Computed values

tantalum tungsten selenide (TaWSe4) (P-6m2), neutral selenium-on-tungsten antisite defect, periodic cell with 24 atoms
functional: rev-vdW-DF2
density of states N(E) averaged over approximately EF ± 0.4 eV: 0.539 states/eV per atom

Co3Ni4Cu (P4mm), Pt substituting for Ni (next to 4 Cu and 8 Ni), 6.25% Pt
functional: r2SCAN
density of states N(E) averaged over approximately EF ± 0.4 eV: 0.899 states/eV per atom
spin polarisation in the vicinity of the Fermi level: -69.03 %
M_tot per cell: 33.24 μB
largest local spin magnetic moment μ_spin: 1.975 μB

HfWSi (Pnma), Ti substituting for Hf, 1 in 8
functional: BEEF-vdW
density of states N(E) averaged over approximately EF ± 0.4 eV: 0.414 states/eV per atom

hafnium phosphide (Hf3P) (I-4), titanium atom occupying a hafnium lattice site (14-fold site), 8.33% Ti doping
functional: OFR2
density of states N(E) averaged over approximately EF ± 0.4 eV: 0.701 states/eV per atom

iron iridium silicide (Fe3IrSi4) (R3), aluminum atom occupying a silicon lattice site (next to 6 Fe, 1 Ir and 6 Si), 1 out of 16
functional: r2SCAN+rVV10
density of states N(E) averaged over approximately EF ± 0.4 eV: 0.438 states/eV per atom
spin polarisation in the vicinity of the Fermi level: -53.61 %
M_tot per cell: 13.66 μB

RuAl5 (I4/mcm), neutral Al vacancy (2-fold site), 24-atom cell
functional: LAK
density of states N(E) averaged over approximately EF ± 0.4 eV: 0.440 states/eV per atom

Ru2IrCo3 intermetallic (Amm2), indium atom occupying a ruthenium lattice site (site 1 of 2), 1 out of 12
functional: PBEsol
density of states N(E) averaged over approximately EF ± 0.4 eV: 1.336 states/eV per atom
spin polarisation in the vicinity of the Fermi level: 2.21 %
M_tot per cell: 10.71 μB
largest local spin magnetic moment μ_spin: 0.745 μB

Sr9LaPd4In2 intermetallic (C2/m), distant dopant pair
functional: mBEEF
density of states N(E) averaged over approximately EF ± 0.4 eV: 0.610 states/eV per atom

calcium copper oxide (Ca2Cu3O5) (Cmmm), barium atom occupying a calcium lattice site, 1 out of 8
functional: HSE06
density of states N(E) averaged over approximately EF ± 0.4 eV: 0.202 states/eV per atom

NbMo5 intermetallic (C2/m), tantalum atom occupying a niobium lattice site, 1 out of 6
functional: HSE03
density of states N(E) averaged over approximately EF ± 0.4 eV: 0.471 states/eV per atom

PtAg3 intermetallic (Pm-3m), magnesium atom occupying a silver lattice site, 1 out of 24
functional: r2SCAN
density of states N(E) averaged over approximately EF ± 0.4 eV: 0.257 states/eV per atom

Ba2GaTe4 (P21/m), P substituting for Te (site 2 of 3), 1 in 16
functional: r2SCAN
remark: doubtful: the k-mesh, or the interpolation on it, may be too coarse
density of states N(E) averaged over approximately EF ± 0.4 eV: 0.367 states/eV per atom

LaPt4Ge12 (Im-3), neutral C interstitial, 34-atom cell
functional: rev-vdW-DF2
density of states N(E) averaged over approximately EF ± 0.4 eV: 0.374 states/eV per atom

Fe4RhPt intermetallic (F-43m), neutral rhodium-on-platinum antisite defect, periodic cell with 24 atoms
functional: LDA (VWN)
density of states N(E) averaged over approximately EF ± 0.4 eV: 1.274 states/eV per atom
spin polarisation in the vicinity of the Fermi level: 27.66 %
M_tot per cell: 40.66 μB
largest local spin magnetic moment μ_spin: 2.244 μB

Hf2Mo2C3Si (P3m1)
functional: LAK
density of states N(E) averaged over approximately EF ± 0.4 eV: 0.411 states/eV per atom

lanthanum bismuth iron oxide (LaBi3Fe4O12) (Pm), neutral iron-on-bismuth antisite defect (site 2 of 3), periodic cell with 40 atoms
functional: PBEsol
remark: doubtful: the moment doesn't fit the electron count, so bands are partly filled on this k-mesh
density of states N(E) averaged over approximately EF ± 0.4 eV: 0.609 states/eV per atom
spin polarisation in the vicinity of the Fermi level: -65.97 %
M_tot per cell: 30.12 μB
largest local spin magnetic moment μ_spin: 3.590 μB